First-principles data

Q: What does r2SCAN give for aluminum impurity replacing silicon at the interface between β-phase Si$_3$N$_4$ and Si(111) (areal density 1.95 × 10¹⁴ cm⁻²) (remark: includes band bending; an idealized interface; this method failed its lab check)?
A: The potential step from the dopant (rise of Si3N4's bands against Si's) is 0.28 eV.

Q: What does r2SCAN+rVV10 give for BiTeI/HfNCl bilayer?
A: The binding energy is 11.11 meV/Å², the spacing is 3.527 Å and the interface dipole is 0.046 eV.

Q: What does r2SCAN with HSE06 band edges give for the YPb$_3$/AlGaSb$_2$(001) interface (remark: this method failed its lab check)?
A: The electron barrier is 0.06 eV and the hole barrier is 0.79 eV.

Q: What does r2SCAN+rVV10 give for Sb(0001) deposited on C-terminated W$_2$C(110)?
A: The work of separation is 1.24 J/m², the contact angle is 0 degrees and the spacing is 2.35 Å.

Task: estimate the r2SCAN+rVV10 with dielectric-dependent hybrid r2SCAN band edges result for F-43m InAs(110) on F-43m InP(110) (remark: this method missed its lab check).
Answer: conduction offset (film less substrate) -0.77 eV
As measured, the interface of InP with InAs has a conduction band offset of 0.5 eV (InP's edge is the higher).

Q: What does r2SCAN+rVV10 give for monolayer h-BN on Rh(111)?
A: The unrelaxed work of separation is 0.497 J/m², the spacing is 3.221 Å, the work function of the contact is 5.252 eV and the change of vacuum level on adding the sheet is -0.996 eV.

Task: estimate the r2SCAN+rVV10 result for HfO$_2$(010) [Pbca] on Ta(100) [Im$\bar{3}$m] (remark: an idealized interface; this method failed its lab check).
Answer: inverse interface capacitance with frozen ions -2.6 m²/F and added equivalent oxide thickness with frozen ions -0.9 Å

Task: estimate the dielectric-dependent PBE0 result for the Si$_{0.9}$Dy$_{0.1}$O$_{1.19}$N$_{0.51}$–4H-SiC interface (remark: a learned potential made the glass; 4f levels left out).
Answer: computed insulator gap 6.853 eV

Task: estimate the r2SCAN+rVV10 result for AlInN$_2$(100) [Pmc2$_1$] [wurtzite (11-20)] on BaWO$_4$(001) [I4$_1$/a].
Answer: work of separation 1.91 J/m², shortest distance across 1.85 Å and interface dipole 1.23 eV

Task: estimate the r2SCAN+rVV10 result for Cu$_2$HgSiS$_4$(010) [Pmn2$_1$] on Sr$_3$As$_4$(010) [Fdd2].
Answer: work of separation 0.63 J/m², shortest distance across 2.40 Å and interface dipole 1.53 eV

Task: estimate the r2SCAN+rVV10 with HSE06 band edges result for AlInP$_2$(100) [P$\bar{4}$m2] [zincblende (110)] deposited on Sr$_2$In$_2$O$_5$(100) [Ima2].
Answer: valence offset (film less substrate) 1.49 eV and conduction offset (film less substrate) 1.38 eV

Q: What does r2SCAN+rVV10 give for P63/mmc PtSn(10-11) on P4/nbm BaAl2Te4(100)?
A: The shortest distance across is 2.50 Å and the interface dipole is 0.56 eV.